{"formula": "the reaction cyclo[CH(CH2CH3)CH2CH2CH2CH2]* → cyclo[C(CH2CH3)CH2CH2CH2CH2]* + H* on Ir(100)", "xc": "harmonic transition-state theory on optB88-vdW//rev-vdW-DF2", "remark": "the same calculation in rev-vdW-DF2 missed its lab check on barriers", "log10 of the rate constant of the forward reaction in s⁻¹ at 200 °C": 5.6, "log10 of the rate constant of the forward reaction in s⁻¹ at 300 °C": 6.9, "log10 of the rate constant of the forward reaction in s⁻¹ at 400 °C": 7.7, "log10 kb (s⁻¹ per site, unit coverages) at 300 °C": 6.0, "log₁₀ of the surface reaction probability per collision from the gas phase at 300 °C": -0.8}
{"formula": "Ni(111) with an adatom", "case": "reaction Ni* + 2 CH3COOH(g) → Ni(CH3COO)2(g) + H2(g) at the added Ni atom (originally bonded to 3 Ni), 1.30 nm² cell", "xc": "rev-vdW-DF2//r2SCAN+rVV10", "remark": "not checked against measurements; a structure isn't fully relaxed; another spin state is close in energy", "overall reaction energy, normalised to the number of atoms removed [eV]": 0.23}
{"formula": "monoclinic hafnium(IV) oxide", "sg": "P21/c", "case": "technetium replacing hafnium, charge +1, spin 1, about C1 symmetry, nucleus: O with 1 Tc at 1.99 Å and 2 Hf at 2.09 Å, 1.99 Å from the atom with the most spin", "xc": "DD-PBE0 on HSE06 geometries", "a_iso(¹⁷O) [MHz]": -2.52, "¹⁷O anisotropic hfi parameter (A∥ − a)/2 [MHz]": -3.05, "¹⁷O quadrupole coupling constant [MHz]": -4.20, "Voronoi spin population of the atom [electrons]": 0.037}
{"formula": "rhodium aluminide", "sg": "No. 221", "case": "Sb diffusion by exchange with a vacancy, substitutional on the Al site, paired with V_Al", "xc": "optB86b-vdW on r2SCAN geometries", "remark": "the same calculation in r2SCAN missed its lab check; an upper bound", "diffusion activation energy at constant vacancy concentration [eV]": 1.44}
{"formula": "fluorinated wurtzite ZnO(10-10), with 11.9 F per nm²", "case": "ligand transfer F* + Ga(CH3)3 → CH3* + GaF(CH3)2, which hands CH3 to a top Zn atom (originally bonded to 4 F and 1 O), 1.34 nm² cell", "xc": "HSE06-D3(BJ)//r2SCAN+rVV10", "remark": "r2SCAN+rVV10 missed its lab check on barriers; a higher saddle may lie on the way; a lower path may exist; a more strongly bound state lies off this path; the barrier may be largely the molecule's release from another site; the surface is metastable, as it has a lower form", "effective barrier including desorption, defined as the largest rise from any state to a later state [eV]": 1.34}
{"formula": "amorphous 1:4:1 indium-gallium-zinc oxide", "case": "O atom (neighbours Ga at 1.81 Å (which has 5 O), Ga at 1.89 Å (5 O), Ga at 1.95 Å (5 O)), quenched, defect-free, sample ID 8, 1 eV broadening applied, energy calibrant: measured ZnO peak", "xc": "r2SCAN with half a core hole", "remark": "not checked against measurements; a learned potential made the glass", "O K-edge XANES peak height (absolute cross section, peak 1 of 4) [Mb]": 0.78, "O K-edge XAS peak cross-section (peak 2 of 4) [Mb]": 1.00, "O K-edge XANES peak cross-section (peak 3 of 4) [Mb]": 1.04, "O K-edge absorption cross section at the 4th of 4 peaks [Mb]": 0.55}
{"formula": "Hg-substituted InAs (F-43m, 1.56% Hg occupancy on the In site, 2.8×10²⁰ cm⁻³)", "case": "neutral dopant repeated periodically, cell clamped at the dopant-free r2SCAN+rVV10 lattice, SO coupling ignored", "xc": "TASK on r2SCAN geometries", "remark": "not checked against measurements", "Fermi level penetration into the valence band (rigid bands of the pure host, same hole density) [eV]": 0.119, "N(EF) of the undoped host with rigid bands at the same hole concentration [per eV per cm³]": 3.6e+21}
{"formula": "amorphous form of In2O3", "case": "O atom (bonded to 4 In; 2.72 Å from the defect) at an O vacancy (charge 0; the missing O was bonded to 4 In; nearest metals In at 1.8 Å, In at 1.9 Å, In at 2.2 Å, In at 2.9 Å and In at 3.5 Å)", "xc": "LAK on r2SCAN geometries", "remark": "such values missed their lab check; a learned potential made the glass; it may ionize in a larger cell", "¹⁷O quadrupole coupling C_Q (eQV_zz/h) [MHz]": 2.64}
{"formula": "amorphous 1:3:2 indium-gallium-zinc oxide", "case": "H atom (neighbours Ga at 1.67 Å (which has 4 O), In at 2.12 Å (4 O); nearest O at 2.55 and 2.66 Å) at an O vacancy holding one H (charge 0; as H on metal; the missing O was bonded to 1 In and 2 Ga; nearest metals Ga at 1.7 Å, In at 2.2 Å, Ga at 2.8 Å, Ga at 2.8 Å and Ga at 3.3 Å)", "xc": "LAK on r2SCAN geometries", "remark": "a learned potential made the glass; this form is never the stable one in HSE06", "s-projected atomic spin population (PAW sphere) [electrons]": 0.002}
{"formula": "gas-phase dissociative electron attachment e⁻ + ScEt2(NH2) → ScEt(NH2) + C2H5⁻", "xc": "B2GP-PLYP-D3(BJ)//ωB97X-D3(BJ)", "remark": "not checked against measurements", "thermochemical threshold Eth(0 K) [eV]": 3.18}
{"formula": "Ag substituting for Si at the (112)[1-10] symmetric tilt grain boundary in C11b MoSi2", "case": "one solute atom per 0.82 nm²", "xc": "r2SCAN meta-GGA", "remark": "not checked against measurements", "effect of solute on work of separation, per solute atom, Rice-Wang (positive = cohesion-enhancing, negative = embrittling), ground-state solute site on either fracture surface [eV]": -1.31, "change in ideal work of separation per area, solute in its most stable free-surface site on either side [J m⁻²]": -0.26, "fracture-surface segregation energy, lowest over the sites of both surfaces, relative to substitutional solute in bulk MoSi2 (negative = attractive) [eV]": -2.22}
{"formula": "c-silicon", "case": "interstitial F atom neighboring a S substitutional (F_i–S_Si), total spin moment of 0 μB in the +1 charge state and 1 μB in the 0 charge state", "xc": "r2SCAN meta-GGA", "remark": "it has rearranged away from the named sites; depends on the cell's size", "configuration coordinate displacement ΔQ for the +1/0 transition [amu^½ Å]": 0.32, "maximum ionic displacement between the +1 and 0 charge states [angstrom]": 0.02}
{"formula": "equilibrium [Ca(H2O)9]²⁺ + C10H12N2O8⁴⁻ ⇌ [Ca(C10H12N2O8)(H2O)2]²⁻ + 7 H2O in aqueous solution", "case": "ligand, in any protonation state: ethylenediaminetetraacetate", "xc": "ωB97M-V/C-PCM//B3LYP-D4 with no outer waters", "remark": "the same calculation in ωB97M-V/SMD missed its lab check", "log₁₀ K_bind (25 °C)": 43.1}
{"formula": "4H-SiC (0001) bearing a single OH on each uppermost Si atom", "case": "ordered monolayer of the aminosilane C12H29NSi (O-H* + R-SiMe2(NMe2) → O-SiMe2R* + HNMe2, R = octyl), 3.05 molecules/nm², 1 per cell", "xc": "rev-vdW-DF2", "remark": "this kind of calculation missed its lab check; on the hexagonally stacked one of this polytype's two terraces; such tilts were far too large", "tail-group tilt (from surface normal) [°]": 45}
{"formula": "amorphous Ga-Zn oxide (Ga:Zn = 2:1)", "case": "Ga atom (with a share of the trapped electrons; neighbours O at 1.85, 1.92 and 2.05 Å; nearest metal Zn at 2.43 Å; 1.71 Å from the defect) at an O vacancy (charge 0; the missing O was bonded to 2 Ga and 1 Zn; nearest metals Ga at 1.7 Å, Zn at 1.7 Å, Ga at 2.4 Å, Ga at 3.2 Å and Ga at 3.5 Å)", "xc": "LAK on r2SCAN geometries", "remark": "such values missed their lab check; a learned potential made the glass", "⁷¹Ga QCC (C_Q) [MHz]": 30.5, "quadrupolar asymmetry": 0.76}
{"formula": "bare Pt(111)", "case": "O atom (in CO; bonded to C) of the adsorbed product of the step CCTBA → CO* + C11H10Co2O5* (CCTBA dissociates at its Co-C bond), coverage 0.94 per nm²", "xc": "r2SCAN on r2SCAN+rVV10 geometries", "remark": "the program warned about the relaxation's electronic state; the product may have lower forms", "Q_Bader of O (ground state) [e]": -1.07, "O Bader charge (core-hole state, incl. hole charge) [e]": -0.70, "number of electrons gained by the adsorbate on core-hole formation from Bader analysis, which overestimates the charge transfer": 0.93}